Task: estimate the r²SCAN+rVV10 result for a 6-atom Re cluster on monolayer h-BN (unreacted with the surface) (remark: this method missed its lab check; the flat form isn't level).
Answer: energy of the heaped or upright form less the flat-lying form -4.13 eV

Q: What does r²SCAN+rVV10 give for a cluster of 6 palladium atoms on adsorbate-free CoSi2(111) whose surface is a Si-Co-Si trilayer (adsorbed without reacting with the surface) (remark: this method missed its lab check; a larger cell may hold a lower, longer shape; the flat form isn't level)?
A: The energy of the heaped or upright form less the flat-lying form is 0.85 eV.

Q: What does RPBE give for a supported Fe_4 cluster on bare WC(0001), W-terminated (adsorbed without reacting with the surface) (remark: the same calculation in r2SCAN+rVV10 missed its lab check)?
A: The energy of the heaped or upright form less the flat-lying form is 1.24 eV.

Task: estimate the r²SCAN+rVV10 result for a 6-atom Re cluster on bare monoclinic HfO2(-111) (unreacted with the surface) (remark: this method missed its lab check; the flat form isn't level).
Answer: energy of the heaped or upright form less the flat-lying form -1.77 eV

Task: estimate the rev-vdW-DF2 result for a 6-atom Sb nanocluster on the Si(100)-(2×1) surface whose dimer atoms are each terminated by one H (adsorbed without reacting with the surface) (remark: the same calculation in r2SCAN+rVV10 missed its lab check; rests on an intact structure that is metastable against reacting with the surface; the flat form isn't level).
Answer: energy of the heaped or upright form less the flat-lying form -1.94 eV

Q: What does HSE06+D3(BJ)//r²SCAN+rVV10 give for a supported Zn_2 cluster on bare InP(110) (adsorbed without reacting with the surface) (remark: the same calculation in r2SCAN+rVV10 missed its lab check)?
A: The energy of the heaped or upright form less the flat-lying form is 0.46 eV.

Q: What does rev-vdW-DF2 give for Sb_n (n = 4) on bare rutile-phase TiO2(110) (adsorbed without reacting with the surface) (remark: the same calculation in r2SCAN+rVV10 missed its lab check; depends on the slab's thickness)?
A: The energy of the heaped or upright form less the flat-lying form is -0.50 eV.

Q: What does RPBE give for Re_5 on clean C54 TiSi2(001) (adsorbed without reacting with the surface) (remark: the same calculation in r2SCAN+rVV10 missed its lab check; rests on an intact structure that is metastable against reacting with the surface; the thin slab distorts; the surface is metastable, as it has a lower form)?
A: The energy of the heaped or upright form less the flat-lying form is -1.01 eV.